Calculated properties

r2SCAN run on Ga3AlN2As2 (Pm), neutral N vacancy (VN) (next to 2 Al and 2 Ga), 32-atom cell, chemical potentials of the pure elements finished: defect formation energy = 1.09 eV